Calculated properties

Compound & Case & Functional & Remark & Work function of the uncoated surface [eV] \\
\hline
clean Mo(110) single-crystal surface & ordered monolayer of the carboxylic acid C19H38O2 (R-COOH → RCOO* + ½ H2, R = octadecyl), molecular coverage 4.77 nm⁻², 1 per periodic cell & BEEF-vdW on rev-vdW-DF2 geometries & not checked against measurements & 4.79 \\
clean Ru(0001) single-crystal surface & ordered monolayer of the carboxylic acid C7H6O2 (R-COOH → RCOO* + ½ H2, R = phenyl), molecular coverage 4.54 nm⁻², 2 per periodic cell & optB88-vdW on rev-vdW-DF2 geometries & not checked against measurements; noisy by about 0.05 eV & 5.32 \\
clean Cu(111) single-crystal surface & ordered monolayer of the phosphonic acid C8H19O3P (R-PO(OH)2 → RPO3H* + ½ H2, R = octyl), molecular coverage 5.21 nm⁻², 2 per periodic cell & optB88-vdW on rev-vdW-DF2 geometries & not checked against measurements; noisy by about 0.05 eV & 5.09 \\
clean Ag(111) single-crystal surface & ordered monolayer of the thiol C18H38S (R-SH → RS* + ½ H2, R = octadecyl), molecular coverage 5.56 nm⁻², 2 per periodic cell & r2SCAN+rVV10 on rev-vdW-DF2 geometries & not checked against measurements & 4.53 \\
pristine TiN(100) & ordered monolayer of the amine C18H39N (R-NH2 → RNH2*, R = octadecyl), molecular coverage 3.2 nm⁻², 2 per periodic cell & optB88-vdW on rev-vdW-DF2 geometries & not checked against measurements; noisy by about 0.05 eV & 3.20 \\
bare W(110) & ordered monolayer of the amine C10H6F17N (R-NH2 → RNH2*, R = 1H,1H,2H,2H-perfluorodecyl), 3.54 molecules per nm², 1 per cell & optB88-vdW on rev-vdW-DF2 geometries & not checked against measurements; noisy by about 0.05 eV & 5.05 \\
clean Co(0001) single-crystal surface & ordered monolayer of the amine C6H7N (R-NH2 → RNH2*, R = phenyl), molecular coverage 3.17 nm⁻², 1 per periodic cell & optB88-vdW on rev-vdW-DF2 geometries & not checked against measurements; noisy by about 0.05 eV & 5.24 \\
clean Rh(111) single-crystal surface & ordered monolayer of the thiol C4H10S (R-SH → RS* + ½ H2, R = butyl), molecular coverage 5.36 nm⁻², 1 per periodic cell & optB88-vdW on rev-vdW-DF2 geometries & not checked against measurements; noisy by about 0.05 eV & 5.46 \\
bare Au(111) & ordered monolayer of the alkyne C10H18 (R-C≡CH → RCC* + ½ H2, R = octyl), 3.92 molecules per nm², 2 per cell & optB88-vdW on rev-vdW-DF2 geometries & not checked against measurements; noisy by about 0.05 eV; without the herringbone reconstruction & 5.51 \\
clean Ta(110) single-crystal surface & ordered monolayer of the carboxylic acid C13H26O2 (R-COOH → RCOO* + ½ H2, R = dodecyl), molecular coverage 4.35 nm⁻², 1 per periodic cell & r2SCAN+rVV10 on rev-vdW-DF2 geometries & not checked against measurements & 5.01 \\